Task: estimate the rev-vdW-DF2 on r2SCAN+rVV10 geometries result for the reaction Si-O + NH3 → Si-NH2 + H-O of one molecule with one Si-O bond in amorphous SiO2 with one OH group to six Si (modelled as Si36O75H6) (at one 1.64 Å bond picked for a low transition state, with the attacked Si bonded to 4 O, and the leaving O to 2 Si at an angle of 120° to the bond) (remark: the same calculation in r2SCAN+rVV10 missed its lab check on reaction energies; the glass is a bond-switching model).
Answer: overall reaction energy from the free gas molecule and guest-free glass to the product (negative if downhill) 0.07 eV

Q: What does rev-vdW-DF2//r2SCAN+rVV10 give for the etch step *MoO + *O → MoO2(g) (the Mo is an adatom, and takes O from the terrace) on Mo(110) with 0.9 O per nm² on its terrace (1.12 nm² cell) (remark: not checked against measurements; its electronic state is in doubt)?
A: The reaction energy to the most stable adsorbed product state found is -0.05 eV.

Q: What does r2SCAN+rVV10 give for the reaction HfCp(OMe)3 → C8H13HfO3* + H* (by C-H scission; HfCp(OMe)3 = (cyclopentadienyl)trimethoxohafnium) at a full inhibitor layer of (dimethylamino)trimethylsilane (bound by SiMe3(NMe2) → SiC5H14N* + ½ H2; 2.0 per nm²), less one molecule per cell, on bare W(110) slab (supercell area of 1.48 nm²) (remark: not checked against measurements; other bonds change too)?
A: The reaction energy from the separated reactants to the adsorbed products is -4.85 eV.

Q: What does optB88-vdW//r2SCAN+rVV10 give for the reaction InMe3 → C3H8In* + H* (by C-H scission, on the surface's metal atoms; InMe3 = trimethylindium) on clean TiN(100) (supercell area of 1.16 nm²) (remark: not checked against measurements)?
A: The reaction energy from the separated reactants to the adsorbed products is -0.25 eV.

Task: estimate the r2SCAN+rVV10//rev-vdW-DF2 result for the splitting of surface-bound SiO into adsorbed oxygen and silicon atoms on Ru(0001) (remark: not checked against measurements).
Answer: energy of reaction with all species adsorbed separately -0.49 eV

Task: estimate the RPBE//rev-vdW-DF2 result for cyclo[CH(SiCl)CHCHCHCH]* → Cp* + SiCl* on Ni-terminated δ-Ni₂Si(100) (* = adsorbed, axes b < a < c) (remark: not checked against measurements).
Answer: energy of reaction with all species adsorbed separately -0.05 eV

Task: estimate the HSE06-D3(BJ)//r2SCAN+rVV10 with a ωB97M-V cluster correction result for the reaction O-SiH2(NEt2)* + H → O-SiH2(NEtCHMe)* + H2 (hydrogen abstraction by a radical; following O-H* + SiH2(NEt2)2 → O-SiH2(NEt2)* + HNEt2; the grafted Si is bonded to one O of the surface) on (101)-oriented alpha-cristobalite SiO₂ with a silanol number of 4.9 OH/nm2 (all single silanols) (simulation cell of area 1.63 nm²) (remark: not checked against measurements).
Answer: ΔE_rxn (separated reactants → separated products) -0.38 eV, relative energy of the adsorbed product state before desorption (separated reactants = 0) -0.43 eV and E_des of the gas-phase product 0.05 eV

Q: What does r2SCAN+rVV10//rev-vdW-DF2 give for the reaction cyclo[CH(SiCl)CHCHCHCH]* → cyclo[CH(Si)CHCHCHCH]* + Cl* on Mo/Si-terminated tetragonal MoSi2(110) (remark: not checked against measurements)?
A: The energy of reaction with all species adsorbed separately is 0.23 eV.

Task: estimate the optB88-vdW//rev-vdW-DF2 result for N₂H₄* + Cl* -> NH₂NH* + HCl* on Ir (111) (remark: not checked against measurements).
Answer: energy of reaction with all species adsorbed separately 0.81 eV

Q: What does optB88-vdW//rev-vdW-DF2 give for the reaction Rh(CH3C(O)CHC(CH2)O)(cod)* → Rh(cod)* + CH3C(O)CHC(CH2)O* on Rh(211) (cod: 1,5-cyclooctadiene) (remark: this method puts whole depositions too far uphill)?
A: The energy of reaction with all species adsorbed separately is -0.49 eV.

Q: What does rev-vdW-DF2 give for the dissociation of adsorbed ScBr₂ into adsorbed ScBr and Br on the Al/Sc-terminated Al₃Sc(111) surface (remark: this method puts whole depositions too far uphill)?
A: The energy of reaction with all species adsorbed separately is 0.84 eV.

Task: estimate the RPBE//rev-vdW-DF2 result for the reaction CH2NH2* → CH2NH* + H* on Si-terminated CoSi2(111) (remark: not checked against measurements).
Answer: energy of reaction with all species adsorbed separately -0.28 eV

Task: estimate the optB88-vdW//r2SCAN+rVV10 result for the reaction O-H* + MoO2Cl2 → O-MoO2Cl* + HCl at a full inhibitor layer of 3-hexyne (bound by hexyne + H* → C6H11*; 2.7 per nm²), less one molecule per cell, on Mo native oxide, modeled as a-MoO₃ with 4.1 OH/nm² (supercell area of 1.46 nm²) (remark: not checked against measurements; one patch of a glass that a learned potential made).
Answer: ΔE_rxn (separated reactants → separated products) 0.27 eV

Q: What does rev-vdW-DF2 give for the reaction AlCpI2* → AlI2* + (Cp)* on Al/Ni-terminated NiAl(110) (remark: this method puts whole depositions too far uphill)?
A: The energy of reaction with all species adsorbed separately is -0.01 eV.

Q: What does r2SCAN+rVV10//rev-vdW-DF2 give for SiBrCl* dissociation to SiBr* and Cl* on C54-phase TiSi₂(131) with mixed Si/Ti termination (indexed with a < b < c) (remark: not checked against measurements)?
A: The energy of reaction with all species adsorbed separately is 0.44 eV.

Q: What does optB88-vdW//r2SCAN+rVV10 give for the reaction [C8H17S]* + MoO2Cl2 → Cl* + [C8H17S]MoO2Cl at a full inhibitor layer of 1-octanethiol (bound by OctSH + OH* → C8H17S* + H2O; 4.5 per nm²) on amorphous Al₂O₃ with 7.2 OH/nm² (supercell area of 1.11 nm²) (remark: not checked against measurements; one patch of a glass that a learned potential made; the slab has a lower form)?
A: The reaction energy from the separated reactants to the adsorbed products is -0.93 eV and the ΔE_rxn (separated reactants → separated products) is 0.66 eV.

Q: What does rev-vdW-DF2 give for AlF₂I(a) → AlFI(a) + F(a) on the Al-terminated (110) face of Al₃Ta (remark: this method puts whole depositions too far uphill)?
A: The energy of reaction with all species adsorbed separately is 0.77 eV.

Task: estimate the r2SCAN+rVV10//rev-vdW-DF2 result for SiHBr₂(a) → SiBr₂(a) + H(a) on the Si-terminated (10-12) face of NbSi₂ (remark: not checked against measurements).
Answer: energy of reaction with all species adsorbed separately -0.34 eV

Task: estimate the RPBE//rev-vdW-DF2 result for the dissociation of adsorbed CH₃ into adsorbed CH₂ and H on the Co/Si-terminated CoSi(100) surface (remark: not checked against measurements).
Answer: energy of reaction with all species adsorbed separately 0.51 eV

Task: estimate the HSE06-D3(BJ)//r2SCAN+rVV10 result for the etch step (*Si)SiF3 → *SiF + SiF2(g) (SiF2 leaving; once the site has reacted with 2 F2) on F-covered Si₀.₅Ge₀.₅(100) surface (2×1, 1 F on each dimer atom) (at the Si that starts bonded to F at 1.56, F at 1.58, F at 1.59 and Si at 2.34 Å, whose 1.59 Å bond breaks, whose 2.34 Å bond breaks, 1.22 nm² cell) (remark: r2SCAN+rVV10 missed its lab check on desorption; may include the relief of strain in an etched pit; one random arrangement of the alloy).
Answer: reaction energy to separated products 2.37 eV

Q: What does RPBE//rev-vdW-DF2 give for the reaction AlH(Me-amd)* → Al(Me-amd)* + H* on Co(0001) (Me-amd: N,N'-dimethylacetamidinate) (remark: this method puts whole depositions too far uphill)?
A: The energy of reaction with all species adsorbed separately is -0.15 eV.

Q: What does r2SCAN+rVV10 give for the reaction Hf(NEtMe)4 → Hf(NEtMe)3* + NEtMe* (dissociative adsorption) on Si(100)-p(2×2) with tilted dimers and no adsorbates (surface supercell of 1.18 nm²) (remark: not checked against measurements; other bonds change too)?
A: The overall reaction energy, from the separated reactants to the product is -3.75 eV.

Task: estimate the r2SCAN+rVV10 result for the reaction [C4H9S]* + Ru(EtCp)2 → EtCp* + [C4H9S]Ru(EtCp) (Ru(EtCp)2 = bis(ethylcyclopentadienyl)ruthenium) at a full inhibitor layer of butanethiol (bound by BuSH → C4H9S* + ½ H2; 6.1 per nm²), less one molecule per cell, on bare Cu(111) slab (supercell area of 1.48 nm²) (remark: not checked against measurements).
Answer: ΔE_rxn (separated reactants → separated products) 2.65 eV

Task: estimate the optB88-vdW//r2SCAN+rVV10 result for the reaction B2H6 → B2H6* (in which its B-H bond parts) on amorphous Si3N4 with 4.3 NH2 and 4.3 NH per nm² (1.16 nm² cell) (remark: not checked against measurements; its edge-sharing tetrahedra may be unusually reactive; one patch of a glass that a learned potential made; other bonds change too; the slab has a lower form).
Answer: reaction energy from the separated reactants to the adsorbed products -1.02 eV